Compound & Symmetry & Case & Theory & Remark & Magnetic moment [μB/atom] & experiment \\
\hline
V2NbMoO8 & Cmmm & +1.6% uniaxial strain along [001] & PBEsol & - & 0.31 & - \\
tetragonal Co$_{2}$Sr$_{2}$O$_{5}$ & P4/mmm & spin-polarized, FM & PBEsol & - & 0.59 & - \\
RbCuAlN2 & P-4m2 & +1% biaxial strain in the (001) plane & PW91 & doubtful: the run may have ended in a false, metastable or unconverged electronic or spin state & 0.00 & - \\
rhombohedral W$_{3}$MnCs$_{2}$O$_{12}$ & R-3m & - & r2SCAN & - & 0.17 & - \\
monoclinic Mn$_{4}$Sc$_{3}$LuSi$_{4}$ & Pm & - & PBE & - & 0.01 & - \\
cubic MoNiCa$_{2}$O$_{6}$ & Fm-3m & - & r2SCAN & - & 0.00 & - \\
hexagonal VReS4 & P-6m2, hexagonal & constrained to the WReS4 lattice & LDA & - & 0.00 & - \\
L12 Ni3Mn & Pm-3m & - & LDA & - & 1.01 & saturation moment per atom = 1.02 μB (atomically ordered) \\